| compound | space group | case | method | remark | result |
|---|---|---|---|---|---|
| InLaNi | P31m, no. 157 | substitutional Au impurity at the Ni site (6-fold site), substituted fraction x = 1/9 | HISS | - | DOS near E<sub>F</sub> (about ±0.4 eV) 0.516 states/eV per atom |
| NbRhNi4 | F-43m | - | vdW-DF | - | DOS near E<sub>F</sub> (about ±0.4 eV) 1.188 states/eV per atom |
| WTiSi3C5 | P3m1 | N substituting for C (next to 1 Si and 3 Ti), 1 in 20 | r2SCAN meta-GGA | doubtful: the cells may differ in a second way, such as a distortion that only some of them made, so their differences needn't come from the stated change | DOS near E<sub>F</sub> (about ±0.4 eV) 0.281 states/eV per atom |
| In<sub>2</sub>TiZn | P4/mmm, no. 123 | substitutional Cd impurity at the Zn site, substituted fraction x = 1/8 | optB88-vdW | - | DOS near E<sub>F</sub> (about ±0.4 eV) 0.430 states/eV per atom |
| CN<sub>2</sub>O<sub>2</sub>Yb<sub>2</sub> | P-3m1, no. 164 | substitutional Se impurity at the N site, substituted fraction x = 1/8 | HSE06 hybrid DFT | - | DOS near E<sub>F</sub> (about ±0.4 eV) 0.777 states/eV per atom |
| Ti5O9 | P-1 | - | MGGAC | - | DOS near E<sub>F</sub> (about ±0.4 eV) 0.400 states/eV per atom; spin polarization around the Fermi energy 65.17 %; maximum local spin moment 0.550 μ_B |
| MgN<sub>6</sub>Ti<sub>5</sub> | C2/m, no. 12 | substitutional Sn impurity at the Ti site (site 1 of 3), substituted fraction x = 1/15 | r2SCAN meta-GGA | - | DOS near E<sub>F</sub> (about ±0.4 eV) 0.294 states/eV per atom |
| Ca<sub>5</sub>S<sub>8</sub>Y<sub>3</sub> | R-3m, no. 166 | neutral vacancy on the Ca sublattice (site 2 of 3), periodic cell with 32 atoms | DFT-LDA | - | DOS near E<sub>F</sub> (about ±0.4 eV) 0.231 states/eV per atom |
| MoOI4 | I4/m | - | vdW-DF3-opt2 | - | DOS near E<sub>F</sub> (about ±0.4 eV) 0.572 states/eV per atom |
| Ca<sub>2</sub>Cu<sub>4</sub>MgSi<sub>3</sub> | P-4m2, no. 115 | substitutional Bi impurity at the Si site (4-fold site), substituted fraction x = 1/12 | r2SCAN-L | - | DOS near E<sub>F</sub> (about ±0.4 eV) 0.395 states/eV per atom |
| Ga<sub>2</sub>MgNb | P4/mmm, no. 123 | substitutional Al impurity at the Mg site, substituted fraction x = 1/8 | SOGGA | - | DOS near E<sub>F</sub> (about ±0.4 eV) 0.566 states/eV per atom |
| G-phase Al<sub>12</sub>Mn | - | - | rSCAN | - | DOS near E<sub>F</sub> (about ±0.4 eV) 0.275 states/eV per atom |
| Y4Ru3Rh | P4/mmm | neutral Rh-on-Ru antisite (site 1 of 3), 32-atom cell | HLE17 | - | DOS near E<sub>F</sub> (about ±0.4 eV) 0.559 states/eV per atom |
| Ba<sub>5</sub>Bi<sub>3</sub> | P6<sub>3</sub>/mcm, no. 193 | substitutional La impurity at the Ba site (14-fold site), substituted fraction x = 1/20 | r2SCAN+D3(BJ)-ATM | - | DOS near E<sub>F</sub> (about ±0.4 eV) 0.510 states/eV per atom |
| CuF<sub>2</sub>O<sub>2</sub>Sr<sub>2</sub> | Fmmm, no. 69 | - | v2-sregTM | - | DOS near E<sub>F</sub> (about ±0.4 eV) 0.111 states/eV per atom |
| NbRu<sub>2</sub>Zr | P4/mmm, no. 123 | neutral Nb-on-Zr antisite defect, periodic cell with 32 atoms | DFT (PBEsol) | - | DOS near E<sub>F</sub> (about ±0.4 eV) 0.860 states/eV per atom |
| Ni7Sn | P-6m2 | - | HSE06 hybrid DFT | - | DOS near E<sub>F</sub> (about ±0.4 eV) 0.322 states/eV per atom; spin polarization around the Fermi energy -21.07 %; maximum local spin moment 0.978 μ_B |
| trigonal BaSi<sub>2</sub> | - | - | TM | - | DOS near E<sub>F</sub> (about ±0.4 eV) 0.319 states/eV per atom |
| InLa<sub>2</sub>Pd<sub>2</sub> | P4/mbm, no. 127 | - | DFT-LDA | - | DOS near E<sub>F</sub> (about ±0.4 eV) 0.675 states/eV per atom |
| Pd<sub>4</sub>Sc<sub>2</sub>YZn | R-3m, no. 166 | substitutional In impurity at the Zn site, substituted fraction x = 1/4 | r2SCAN+rVV10 | - | DOS near E<sub>F</sub> (about ±0.4 eV) 0.585 states/eV per atom |
| YScSe2 | P4/mmm | neutral Se-on-Sc antisite, 32-atom cell | DFT-LDA | - | DOS near E<sub>F</sub> (about ±0.4 eV) 0.539 states/eV per atom |
| FeNV<sub>3</sub> | Cmcm, no. 63 | - | DFT (PBEsol) | - | DOS near E<sub>F</sub> (about ±0.4 eV) 0.948 states/eV per atom; Hill shear modulus 92.11 GPa; isotropic Young's modulus in the Voigt–Reuss–Hill (VRH) scheme 247.5 GPa; Poisson's ratio ν<sub>H</sub> in the Hill approximation 0.344; longitudinal sound speed in the polycrystalline material 7.496 km/s; S-wave velocity of the polycrystalline material 3.658 km/s |
| Co<sub>4</sub>CrGe<sub>4</sub>Mn<sub>3</sub> | C2/m, no. 12 | - | DFT (PBEsol) | - | DOS near E<sub>F</sub> (about ±0.4 eV) 0.812 states/eV per atom; spin polarization around the Fermi energy -3.83 %; maximum local spin moment 2.523 μ_B; MnCoGe–CrCoGe mixing energy (P63/mmc endmembers as reference) -2.215 meV/atom |
| Ge<sub>2</sub>LaPdZn | I-4m2, no. 119 | neutral La-on-Pd antisite defect, periodic cell with 25 atoms | DFT (PBEsol) | doubtful: the average over energy may be far from the value at the Fermi level itself, and can even change the other way | DOS near E<sub>F</sub> (about ±0.4 eV) 0.354 states/eV per atom |